HSE06 run on CaNi2LiZn2 (space group P-3m1) finished: enthalpy of formation = -0.1 eV atom⁻¹
r2SCAN+D3(BJ) run on Hf2GeN4 (space group I-42d) finished: static εr = 27
r2SCAN run on BaSrZnB2O6 (space group Cm) finished: atomic volume = 12 Å³/atom
HSE06 run on HfTaSi2C4 (space group P3m1) finished: enthalpy of formation = -0.1 eV atom⁻¹
r2SCAN run on BaPtGa2 (space group R-3m) finished: atomic volume = 24 Å³/atom
PBEsol run on FePtCoNi5 (space group P4/mmm) finished: density of states N(E) averaged over approximately EF ± 0.2 eV = 1.143 states/eV per atom, electron spin polarization in an energy window around EF = -65.59 %, Hill-averaged shear modulus GH = 107.4 GPa, E_Hill = 278.9 GPa, single-crystal elastic constant C11 = 321.3 GPa, single-crystal elastic constant C12 = 184.8 GPa
DD-r2SCANH run on GeBi2Te4 (space group R-3m) finished: calculated bandgap energy = 0.9 eV [experiment: band gap = 0.2 eV (0 K)]
vdW-DF3-opt2 run on HgPb2I4 (space group C2/m) finished: calculated direct gap Eg,dir = 1.843 eV